LaTeO₄F (C2/m, no. 12), neutral tellurium vacancy (V_Te), 28-atom simulation cell
functional: mTASK
total spin magnetic moment of the cell: 2 μ_B
maximum site-projected spin moment: 0.888 μ_B

Hg₃Se₂Cl₂ (I2₁3, no. 199), bismuth incorporated on the selenium sublattice (Bi_Se), substitution level 1/8
functional: r2SCAN meta-GGA
remark: doubtful: it includes the strain energy of another functional's geometry
substitution energy: 1.5 eV

ZrTa₂Nb₃ (P4/mmm, no. 123), (110) facet, 4.7 Å thin film
functional: HSE06 hybrid DFT
remark: doubtful
average DOS within approximately ±0.2 eV of the Fermi level: 1.026 states/eV per atom

UCuSb₂ (P4/nmm, no. 129), (100) facet, 8.6 Å thin film
functional: optB86b-vdW+SOC
work function φ: 4.2 eV